[r²SCAN+SOC] titanium ruthenium germanide (TiRu4Ge3) (space group I4/mmm): DOS within ~0.2 eV of E_F = 0.132 states/eV per atom
[rev-vdW-DF2] Hf2Zr3C2N3 (space group I4/mmm): DOS within ~0.2 eV of E_F = 0.249 states/eV per atom
[r2SCAN] intermetallic PdCu5Zn6 (010) (space group Cmmm), t_film = 11.4 Å: DOS within ~0.2 eV of E_F = 0.352 states/eV per atom
[r2SCAN] intermetallic MgSc2In (space group Pmmm): DOS within ~0.2 eV of E_F = 0.830 states/eV per atom, ⟨v_F⟩ = 2.740 10⁵ m/s
[r²SCAN+SOC] barium magnesium silicide (BaMg2Si2) (space group I4/mmm), (100) slab, t_film = 11.5 Å (remark: doubtful): DOS within ~0.2 eV of E_F = 0.338 states/eV per atom
[r2SCAN] barium titanium rhodium phosphide (BaTiRhP2) (space group I-4m2), (100) slab, t_film = 3.9 Å: DOS within ~0.2 eV of E_F = 0.657 states/eV per atom
[BEEF-vdW] intermetallic NbRh2Al, thin film exposing the (110) face, ≈8 Å thick, Al → Ga substitution at the outermost Al sites: DOS within ~0.2 eV of E_F = 0.870 states/eV per atom
[HSE06] Ni6BSn2 (space group Fm-3m): DOS within ~0.2 eV of E_F = 0.397 states/eV per atom
[LDA] Au2SnBi, (001) film, about 8 Å thick ({10-10} on the underlying hexagonal axes): DOS within ~0.2 eV of E_F = 0.488 states/eV per atom
[HSE06] intermetallic ScHfZn2, thin film exposing the (110) face, ≈9 Å thick, Hf → Zr substitution at the outermost Hf sites: DOS within ~0.2 eV of E_F = 0.596 states/eV per atom
[HISS] Pd2Al (space group I4/mmm), (100) surface, 13.2 Å film (remark: doubtful): DOS within ~0.2 eV of E_F = 0.336 states/eV per atom
[optB86b-vdW] AgCu2Sn4, (10-11) film, about 7 Å thick (on the ordered crystal's own axes), with Bi for the outermost Sn: DOS within ~0.2 eV of E_F = 0.352 states/eV per atom
[LDA] intermetallic AuAg6Zn2 (001) (space group C2/m), t_film = 9.5 Å: DOS within ~0.2 eV of E_F = 0.267 states/eV per atom
[PBEsol] barium nickel gold phosphide (BaNiAuP) (space group P4/nmm): DOS within ~0.2 eV of E_F = 0.625 states/eV per atom, G_VRH = 30.20 GPa, polycrystalline Young's modulus (Hill) = 79.77 GPa, C11 = 134.4 GPa, C12 = 46.82 GPa, C13 = 48.98 GPa
[HSE06] intermetallic TiPdNiAu (100) (space group I-4m2), t_film = 11.5 Å: DOS within ~0.2 eV of E_F = 0.396 states/eV per atom
[r2SCAN] PtPd2Au (space group R-3m): DOS within ~0.2 eV of E_F = 1.386 states/eV per atom, ⟨v_F⟩ = 3.144 10⁵ m/s
[PBEsol] intermetallic Ti3RhPt2 (110) (space group P4/mmm), t_film = 8.0 Å: DOS within ~0.2 eV of E_F = 1.359 states/eV per atom
[HSE06] V4Rh (space group C2/m), (010) surface, 8.3 Å film: DOS within ~0.2 eV of E_F = 0.749 states/eV per atom
[PBEsol] intermetallic Sr3Ir2Ga4 (space group C2/m): DOS within ~0.2 eV of E_F = 0.609 states/eV per atom, G_VRH = 23.33 GPa, polycrystalline Young's modulus (Hill) = 61.08 GPa, Poisson's ratio from the Hill-averaged bulk and shear moduli = 0.309, aggregate compressional wave velocity V_P = 3.359 km s⁻¹, transverse elastic wave velocity in the polycrystal = 1.765 km s⁻¹
[r2SCAN] intermetallic NbAu2 (10-10) (space group P6/mmm), t_film = 12.0 Å: DOS within ~0.2 eV of E_F = 0.798 states/eV per atom
[r2SCAN] intermetallic LaAu2 (space group Imma): DOS within ~0.2 eV of E_F = 0.758 states/eV per atom
[HSEsol] hafnium zirconium nitride (HfZr3N2) (space group Amm2), (010) slab, t_film = 15.2 Å: DOS within ~0.2 eV of E_F = 0.435 states/eV per atom
[r²SCAN+SOC] Rh3Ga (space group Pm-3m): DOS within ~0.2 eV of E_F = 1.022 states/eV per atom, ⟨v_F⟩ = 2.997 10⁵ m/s
[rev-vdW-DF2] NbSiC2 (space group Pmn21): DOS within ~0.2 eV of E_F = 0.480 states/eV per atom
[PBEsol] tin telluride (SnTe3) (space group P4/nmm): DOS within ~0.2 eV of E_F = 0.447 states/eV per atom
[BEEF-vdW] intermetallic LuCuAl (10-10) (space group P-62m), t_film = 12.1 Å (remark: doubtful): DOS within ~0.2 eV of E_F = 0.597 states/eV per atom
[HSE12s] intermetallic NbCu2 (101) (space group I4/mmm), t_film = 10.5 Å: DOS within ~0.2 eV of E_F = 0.521 states/eV per atom
[r2SCAN] scandium rhodium selenide (Sc7Rh2Se2) (space group Imm2), (010) slab, t_film = 7.0 Å: DOS within ~0.2 eV of E_F = 1.072 states/eV per atom
[PBEsol] Ba3Pd7In2 (space group C2/m), (100) surface, 9.4 Å film: DOS within ~0.2 eV of E_F = 0.490 states/eV per atom
[PBEsol] strontium cobalt germanide (SrCoGe2) (space group R-3m): DOS within ~0.2 eV of E_F = 0.755 states/eV per atom, ⟨v_F⟩ = 3.252 10⁵ m/s, spin polarization near E_F = -20.57 %, max. atomic spin moment m_s = 0.354 Bohr magnetons
[v2-sregTM] intermetallic RhPt3 (111) (space group Pm-3m), t_film = 4.5 Å (remark: doubtful): DOS within ~0.2 eV of E_F = 2.112 states/eV per atom
[HSE03] intermetallic YIrGa (001) (space group Pnma), t_film = 11.5 Å: DOS within ~0.2 eV of E_F = 0.565 states/eV per atom